First-principles data

Q: What does PBEsol give for Pt2Al3 (P-3m1) (at 20 GPa)?
A: The density of electronic states g(E) within roughly 0.2 eV on either side of the Fermi level is 0.164 states/eV per atom, the direction-averaged ω_p is 5.698 eV, the ħω_p,ab is 6.215 eV, the Drude plasma energy ħω_p along the c axis is 4.489 eV, the directionally averaged resistivity–mean free path product is 16.05 10⁻¹⁶ Ω m² and the product of resistivity and electron mean free path in the ab plane is 13.46 10⁻¹⁶ Ω m².

As measured, unstrained Ag (Fm-3m) has a plasma energy of 9.2 eV (Drude fit with constant interband permittivity), a plasma energy of 8.81 eV and a plasma energy of 9.1 eV (Drude model parameter).
Task: estimate the WC result for silver (Ag) (Fm-3m) (-3% biaxial strain in the (001) plane).
Answer: density of electronic states g(E) within roughly 0.2 eV on either side of the Fermi level 0.257 states/eV per atom, Fermi velocity averaged over the Fermi surface 14.52 10⁵ m/s, direction-averaged ω_p 9.348 eV, ħω_p,ab 9.339 eV, Drude plasma energy ħω_p along the c axis 9.364 eV and directionally averaged resistivity–mean free path product 8.374 10⁻¹⁶ Ω m²

Task: estimate the r2SCAN result for fcc calcium (Fm-3m) (+1% biaxial strain in the (111) plane).
Answer: density of electronic states g(E) within roughly 0.2 eV on either side of the Fermi level 1.199 states/eV per atom, Fermi velocity averaged over the Fermi surface 4.699 10⁵ m/s, Drude plasma energy ħω_p along the c axis 4.794 eV, directionally averaged resistivity–mean free path product 12.61 10⁻¹⁶ Ω m², product of resistivity and electron mean free path in the ab plane 12.95 10⁻¹⁶ Ω m² and c-axis resistivity scaling figure of merit (ρ_0λ) 11.97 10⁻¹⁶ Ω m²

Q: What does LDA give for MAX-phase Ti2CGe (at 3 GPa)?
A: The density of electronic states g(E) within roughly 0.2 eV on either side of the Fermi level is 0.377 states/eV per atom.

Task: estimate the PBE result for TaNbC2 (P4/mmm).
Answer: density of electronic states g(E) within roughly 0.2 eV on either side of the Fermi level 0.342 states/eV per atom, Fermi velocity averaged over the Fermi surface 8.474 10⁵ m/s, G_VRH 201.5 GPa, E_Hill 498.0 GPa, elastic stiffness c11 566.1 GPa and elastic stiffness c12 232.1 GPa

Q: What does LDA give for LiAuGe (P6_3/mmc)?
A: The density of electronic states g(E) within roughly 0.2 eV on either side of the Fermi level is 0.279 states/eV per atom.

Q: What does PBEsol give for ZnAgSb (F-43m)?
A: The density of electronic states g(E) within roughly 0.2 eV on either side of the Fermi level is 0.305 states/eV per atom and the Fermi velocity averaged over the Fermi surface is 10.01 10⁵ m/s.

Task: estimate the PBE result for HfTi2C3 (P-3m1).
Answer: density of electronic states g(E) within roughly 0.2 eV on either side of the Fermi level 0.146 states/eV per atom

Task: estimate the r2SCAN result for InGaSbP3 (P3m1).
Answer: density of electronic states g(E) within roughly 0.2 eV on either side of the Fermi level 0.149 states/eV per atom

Q: What does PBEsol give for barium-I (+1.2% uniaxial strain along [111])?
A: The density of electronic states g(E) within roughly 0.2 eV on either side of the Fermi level is 1.233 states/eV per atom, the Fermi velocity averaged over the Fermi surface is 3.922 10⁵ m/s, the direction-averaged ω_p is 2.980 eV, the ħω_p,ab is 2.960 eV, the Drude plasma energy ħω_p along the c axis is 3.020 eV and the directionally averaged resistivity–mean free path product is 23.35 10⁻¹⁶ Ω m².

Q: What does r2SCAN+SOC give for NbRuRhAl (P4mm)?
A: The density of electronic states g(E) within roughly 0.2 eV on either side of the Fermi level is 0.597 states/eV per atom and the Fermi velocity averaged over the Fermi surface is 4.203 10⁵ m/s.

As measured, Ru (P63/mmc) has a shear modulus of 172 GPa, a Young's modulus of 414 GPa (static), a C11 of 562.6 GPa (hcp, single crystal, 298 K) and a C12 of 187.4 GPa (hexagonal, single crystal, 293 K, ultrasonic).
Task: estimate the PBEsol result for hcp Ru (P63/mmc).
Answer: density of electronic states g(E) within roughly 0.2 eV on either side of the Fermi level 0.763 states/eV per atom, Fermi velocity averaged over the Fermi surface 6.996 10⁵ m/s, G_VRH 214.8 GPa, E_Hill 534.8 GPa, elastic stiffness c11 627.9 GPa and elastic stiffness c12 208.8 GPa

Task: estimate the PBE result for Rb (I4/mmm).
Answer: density of electronic states g(E) within roughly 0.2 eV on either side of the Fermi level 0.887 states/eV per atom and Fermi velocity averaged over the Fermi surface 7.312 10⁵ m/s

Task: estimate the PBEsol result for TiVC2 (P-4m2).
Answer: density of electronic states g(E) within roughly 0.2 eV on either side of the Fermi level 0.488 states/eV per atom, Fermi velocity averaged over the Fermi surface 3.786 10⁵ m/s, G_VRH 61.65 GPa, E_Hill 167.5 GPa, elastic stiffness c11 287.9 GPa and elastic stiffness c12 142.4 GPa

Q: What does LAK give for palladium antimonide (PdSb) (P6_3/mmc) (on the lattice of NiSb)?
A: The density of electronic states g(E) within roughly 0.2 eV on either side of the Fermi level is 0.328 states/eV per atom and the Fermi velocity averaged over the Fermi surface is 8.894 10⁵ m/s.

Q: What does r2SCAN+rVV10 give for ZrWSi2 (P-6m2)?
A: The density of electronic states g(E) within roughly 0.2 eV on either side of the Fermi level is 0.738 states/eV per atom and the Fermi velocity averaged over the Fermi surface is 4.208 10⁵ m/s.

Task: estimate the PBEsol result for LiRhAl2 (Fm-3m).
Answer: density of electronic states g(E) within roughly 0.2 eV on either side of the Fermi level 0.366 states/eV per atom, Fermi velocity averaged over the Fermi surface 8.124 10⁵ m/s, G_VRH 64.54 GPa, E_Hill 165.9 GPa, elastic stiffness c11 170.5 GPa and elastic stiffness c12 107.8 GPa

Q: What does PBEsol give for Pt5InP (P4/mmm)?
A: The density of electronic states g(E) within roughly 0.2 eV on either side of the Fermi level is 0.181 states/eV per atom, the G_VRH is 68.67 GPa, the E_Hill is 187.8 GPa, the elastic stiffness c11 is 310.9 GPa, the elastic stiffness c12 is 235.3 GPa and the elastic stiffness c13 is 168.7 GPa.

Task: estimate the PW91 result for Ti2CS MAX phase (+2% biaxial strain in the (0001) plane).
Answer: density of electronic states g(E) within roughly 0.2 eV on either side of the Fermi level 0.298 states/eV per atom, strain energy per atom 11.16 meV atom⁻¹ and average in-plane normal stress (+ tensile, − compressive) 6.932 GPa

Task: estimate the PBE result for CsCl-type ruthenium aluminide (+3% shear strain between [110] and [001]).
Answer: density of electronic states g(E) within roughly 0.2 eV on either side of the Fermi level 0.811 states/eV per atom, Fermi velocity averaged over the Fermi surface 5.431 10⁵ m/s, direction-averaged ω_p 7.667 eV, directionally averaged resistivity–mean free path product 5.656 10⁻¹⁶ Ω m², strain energy per atom 4.799 meV atom⁻¹ and shearing stress (τ) 3.785 GPa

Q: What does PBEsol give for dibarium nitride (Ba2N) (R-3m) (+2.4% biaxial strain in the (0001) plane, other dimensions held)?
A: The density of electronic states g(E) within roughly 0.2 eV on either side of the Fermi level is 0.643 states/eV per atom, the Fermi velocity averaged over the Fermi surface is 2.767 10⁵ m/s, the direction-averaged ω_p is 2.119 eV, the ħω_p,ab is 2.507 eV, the Drude plasma energy ħω_p along the c axis is 0.952 eV and the directionally averaged resistivity–mean free path product is 32.82 10⁻¹⁶ Ω m².

Task: estimate the PBE result for TiTaN (P3m1).
Answer: density of electronic states g(E) within roughly 0.2 eV on either side of the Fermi level 0.274 states/eV per atom and Fermi velocity averaged over the Fermi surface 3.777 10⁵ m/s

Task: estimate the PBE+SOC result for gold (Au) (Fm-3m) (at 4.5 GPa).
Answer: density of electronic states g(E) within roughly 0.2 eV on either side of the Fermi level 0.290 states/eV per atom and Fermi velocity averaged over the Fermi surface 13.14 10⁵ m/s

Q: What does r2SCAN give for Li3In2 (R-3m)?
A: The density of electronic states g(E) within roughly 0.2 eV on either side of the Fermi level is 0.203 states/eV per atom.

Q: What does PBE give for hcp magnesium (at 8 GPa)?
A: The density of electronic states g(E) within roughly 0.2 eV on either side of the Fermi level is 0.365 states/eV per atom, the Fermi velocity averaged over the Fermi surface is 9.688 10⁵ m/s, the direction-averaged ω_p is 7.597 eV, the ħω_p,ab is 7.439 eV, the Drude plasma energy ħω_p along the c axis is 7.903 eV and the directionally averaged resistivity–mean free path product is 9.625 10⁻¹⁶ Ω m².

Q: What does WC+SOC give for TiNb2Ru3 (P4/mmm)?
A: The density of electronic states g(E) within roughly 0.2 eV on either side of the Fermi level is 0.971 states/eV per atom.

When Nb (Im-3m) is measured, the C11 is 246 GPa (cubic, single crystal, 298 K), the C12 is 134.5 GPa (bcc, single crystal, 300 K, adiabatic), the C44 is 28.2 GPa (bcc, single crystal, 298 K) and the plasma energy is 7.21 eV (from infrared Drude fit, optical).
Q: What does r2SCAN give for Nb (Im-3m)?
A: The density of electronic states g(E) within roughly 0.2 eV on either side of the Fermi level is 1.439 states/eV per atom, the Fermi velocity averaged over the Fermi surface is 5.866 10⁵ m/s, the elastic stiffness c11 is 257.8 GPa, the elastic stiffness c12 is 134.7 GPa, the elastic stiffness c44 is 14.11 GPa and the direction-averaged ω_p is 9.270 eV.

Q: What does WC give for NbTa3 (P4/mmm)?
A: The density of electronic states g(E) within roughly 0.2 eV on either side of the Fermi level is 1.398 states/eV per atom and the Fermi velocity averaged over the Fermi surface is 5.190 10⁵ m/s.

Q: What does PBEsol give for ditantalum silicide (Ta2Si) (I4/mcm)?
A: The density of electronic states g(E) within roughly 0.2 eV on either side of the Fermi level is 0.557 states/eV per atom, the G_VRH is 116.0 GPa, the E_Hill is 297.6 GPa, the elastic stiffness c11 is 355.0 GPa, the elastic stiffness c12 is 179.5 GPa and the elastic stiffness c13 is 158.8 GPa.

Q: What does PBEsol give for TiNb2C (P6_3/mmc)?
A: The density of electronic states g(E) within roughly 0.2 eV on either side of the Fermi level is 1.133 states/eV per atom.

Task: estimate the AM05 result for discandium carbide (Sc2C) (P-3m1).
Answer: density of electronic states g(E) within roughly 0.2 eV on either side of the Fermi level 0.889 states/eV per atom and Fermi velocity averaged over the Fermi surface 2.160 10⁵ m/s

Task: estimate the PBE result for Hf2CuAl (I4/mmm) (on the lattice of Ti2CuAl).
Answer: density of electronic states g(E) within roughly 0.2 eV on either side of the Fermi level 0.766 states/eV per atom and Fermi velocity averaged over the Fermi surface 4.845 10⁵ m/s